PBEsol predicts that Rb2K2CdBi2 (R-3m) has an electron effective mass m* of 0.17 m0.
r²SCAN predicts that CuVF6 (R-3) has an electron effective mass m* of 1.42 m0.
r2SCAN+D3(BJ) gives C₆H₁₈Si₂Po (C2/c, no. 15) an electron effective mass m* of 0.49 m0.
LDA predicts that antimony selenide iodide (P6₃mc, no. 186) has an electron effective mass m* of 0.96 m0.
WC predicts that aluminium nitride (Fm3̄m, no. 225) (under uniaxial strain of +0.75% in the [001] direction) has an electron effective mass m* of 0.40 m0.
SOGGA predicts that C₄H₅N₃O₂ (P1, no. 1) (remark: doubtful) has an electron effective mass m* of 2.93 m0.
HSE06 gives potassium lutetium sulfide (R3̄m, no. 166) an electron effective mass m* of 0.51 m0.
PBEsol predicts that ordered Mg₀.₅Cd₀.₅Se (Amm2, no. 38) has an electron effective mass m* of 0.16 m0.
PBEsol+D3 predicts that C₃H₂₀N₄O₁₀ (Fmm2, no. 42) has an electron effective mass m* of 0.65 m0.
HSE06 gives dipotassium peroxide (Cmce, no. 64) an electron effective mass m* of 1.09 m0.
LDA predicts that Al₆AsSb₅ (Pmm2, no. 25) has an electron effective mass m* of 0.20 m0.
LDA gives tungsten(IV) sulfide (P6̄m2, no. 187) (at 3 GPa) an electron effective mass m* of 0.54 m0.
HSE06 predicts that BeMg3S2Se2 (R3m) (-2.25% biaxial strain in the (10-10) plane, other dimensions held) (remark: doubtful) has an electron effective mass m* of 0.41 m0.
vdW-DF-cx predicts that LaLuTa₂N₄O₂ (Fmm2, no. 42) has an electron effective mass m* of 0.44 m0.
rVV10 predicts that C18H14N2S4 (P21/c) (-0.5% biaxial strain in the (100) plane) (remark: doubtful) has an electron effective mass m* of 2.58 m0.
PBEsol gives Zn₄O₃S (I4̄2m, no. 121) (under uniaxial strain of +1.6% in the [110] direction) an electron effective mass m* of 0.12 m0.